Task: estimate the mTASK result for a (001)-oriented surface of Ga₁₂Mg (Im3̄, #204) (3.9 Å film) (remark: doubtful).
Answer: density of states N(E) averaged over approximately EF ± 0.2 eV 0.395 states/eV per atom

Q: What does r²SCAN+SOC give for a (0001)-oriented surface of Au₂Ga₂Sn (P6₃/mmc, #194) (6.4 Å film) (remark: doubtful)?
A: The density of states N(E) averaged over approximately EF ± 0.2 eV is 0.507 states/eV per atom.

Task: estimate the PBEsol result for a (100)-oriented surface of In₂Nb₅ (C2/m, #12) (9.9 Å film).
Answer: density of states N(E) averaged over approximately EF ± 0.2 eV 0.792 states/eV per atom

Q: What does HSE06 give for the (100) surface of BaAgSn (P4/nmm) (12.2 Å film) (remark: doubtful)?
A: The density of states N(E) averaged over approximately EF ± 0.2 eV is 0.373 states/eV per atom.

Q: What does LDA give for a (110)-oriented surface of MgRhZnZr (F4̄3m, #216) (9.1 Å film)?
A: The density of states N(E) averaged over approximately EF ± 0.2 eV is 0.786 states/eV per atom.

Task: estimate the r2SCAN result for a (110)-oriented surface of Ni₅Sc₄Zr (P4/mmm, #123) (8.8 Å film).
Answer: density of states N(E) averaged over approximately EF ± 0.2 eV 0.690 states/eV per atom

Task: estimate the HSE06 result for a (10-11) film of HfB2 (about 15 Å thick, with Ti for the outermost Hf).
Answer: density of states N(E) averaged over approximately EF ± 0.2 eV 0.153 states/eV per atom

Q: What does r2SCAN give for a (112̄0)-oriented surface of CaCuGaPd (R3m, #160) (8.6 Å film) (remark: doubtful)?
A: The density of states N(E) averaged over approximately EF ± 0.2 eV is 0.450 states/eV per atom.

As measured, CoPt3 (L1_2 ordered, Pm-3m) has an ordered moment of 1.64 μB (for Co, bulk, chemically ordered, polarized neutron scattering).
Task: estimate the r2SCAN result for CoPt3 (I4/mmm).
Answer: density of states N(E) averaged over approximately EF ± 0.2 eV 1.011 states/eV per atom, Fermi velocity averaged over the Fermi surface 3.210 10⁵ m/s, spin polarization near EF -30.39 % and largest single-site spin moment (m_max) 2.207 Bohr magnetons

Task: estimate the PBEsol result for the (001) surface of ε-Ti2N (P42/mnm) (7.5 Å film).
Answer: density of states N(E) averaged over approximately EF ± 0.2 eV 1.007 states/eV per atom

Q: What does r2SCAN give for a (100)-oriented film of Ag₂Au₈Sc (about 14 Å thick (on the ordered crystal's own axes), with Cu for the outermost Ag) (remark: doubtful)?
A: The density of states N(E) averaged over approximately EF ± 0.2 eV is 0.278 states/eV per atom.

Task: estimate the r2SCAN result for Al (Fm-3m).
Answer: density of states N(E) averaged over approximately EF ± 0.2 eV 0.368 states/eV per atom and Fermi velocity averaged over the Fermi surface 14.87 10⁵ m/s